formula  case  functional  remark  harmonic wavenumber [cm-1]  harmonic wavenumber with D in place of H [cm-1]
hydroxylated α-cristobalite SiO2(101) (single silanols, 4.9 OH/nm²)  band of the symmetric Mo-Cl stretch of Cl bonded to Mo (mixed with the skeletal bend at Mo bonded to two Cl and three O; torsion of OH bonded to Si; one mode per cell) at the reacting site after the step O-MoOCl3* + H2O → O-MoOCl2(OH)* + HCl (earlier: MoOCl4 binds at O-H and loses Cl as HCl), cell covering 1.6 square nanometres  r2SCAN+rVV10  such values missed their lab check in r2SCAN+rVV10; the product may have lower forms; less sure, as it couples to atoms that were held  364  363